Calculated properties

compound; symmetry; functional; remark; formation energy per atom [eV/atom]; measured
Al2BN2Sb; P3m1; hybrid DFT (HSE06); doubtful: it includes the strain energy of another functional's geometry; -0.49; -
PbSe3TeZn3; Imm2; hybrid DFT (HSE06); -; -0.60; -
AgRu8; I4/mmm; DFT (r2SCAN); doubtful: it includes the strain energy of another functional's geometry; 0.24; -
FeNi4In5; P4/mmm; DFT (r2SCAN); -; -0.04; -
FeSc4Zn3; P4/mmm; PET-OMat-S (machine-learned potential); -; -0.31; -
Ba2P2O7; C2/m; revTPSS; doubtful: it includes the strain energy of another functional's geometry; -2.70; -
HSbSe2; C2/m; DFT (LDA); -; -0.15; -
In2Si7; P-31m; DFT-PBEsol; -; 0.48; -
NpRh2Ge2; I4/mmm; optB86b-vdW; doubtful: it includes the strain energy of another functional's geometry; -0.47; -
AgIn; Pm-3m; TPSS; -; 0.04; -
Al4Nb2Sc; I4/mmm; PET-OMat-S (machine-learned potential); -; -0.38; -
Bi3La2PdRh4; P-4m2; N12; -; -0.56; -
ordered Hf0.5Ti0.5TaSi4; P2; DFT (r2SCAN); -; -0.46; -
NaSbF6 (sodium hexafluoroantimonate); Fm-3m; SevenNet-0 (machine-learned potential); -; -2.50; formation enthalpy = -2060 kJ/mol (298 K)
Se2Te4W3; P-6m2; vdW-DF3-opt2; -; -0.16; -
ordered CaSi0.25Ge0.75; Cm; SevenNet-l3i5 (machine-learned potential); -; -0.63; -
F8InNa2Ni; P2/m; rev-vdW-DF2; -; -2.39; -
Cu4LiAl; C2/m; PBEsol+D3(BJ); doubtful: it includes the strain energy of another functional's geometry; -0.12; -
GaPu; I4/mmm; DFT-PBEsol; -; -0.48; -
C2Lu2N4O; C2/c; r²SCAN+rVV10; doubtful: it includes the strain energy of another functional's geometry; -1.51; -
KInCl3; R3; WC; -; -1.57; -
TeSe; F-43m; DFT (r2SCAN); -; 0.56; -
Ag2RuBr6; R-3; DFT-PBEsol; doubtful: it includes the strain energy of another functional's geometry; -0.43; -
CoNiPt6; I4/mmm; DFT (r2SCAN); -; -0.11; -